Calculations on a tungsten substitutional on aluminum in wurtzite aluminium nitride (charge +2, spin 1/2, about Cs symmetry, nucleus: Al with 4 N at 1.86 to 1.95 Å, 3.21 Å from the atom with the most spin, mean of 2 alike) with HSE06 (remark: the isotropic part lacks core polarization) yield a principal ²⁷Al hyperfine coupling of smallest magnitude of 7.52 MHz, an intermediate-magnitude principal value of the ²⁷Al hyperfine tensor of 8.16 MHz and a principal ²⁷Al hyperfine coupling of largest magnitude of 11.1 MHz.